Computed values

gaseous MnEt(CO)4⁺, cation of: tetracarbonyl(ethyl)manganese by ωB97M-V//ωB97X-D3(BJ) → ground-state multiplicity 2